Calculated properties

| crystal | case | theory | remark | N 1s core-level binding energy relative to E_F (calibrated against one experimental peak) [eV] |
|---|---|---|---|---|
| bare Al(111) | N atom (in C2H6N; bonded to 2 C, and to 2 Al of the surface) of the adsorbed product of the step SiMe3* → SiMe2* + Me* (earlier: SiMe3(NMe2) dissociates at its bond to NMe2), coverage 0.91 per nm² | r2SCAN ΔSCF on r2SCAN+rVV10 geometries | its lab check passed, but had no case like this; the product may have lower forms | 398.85 |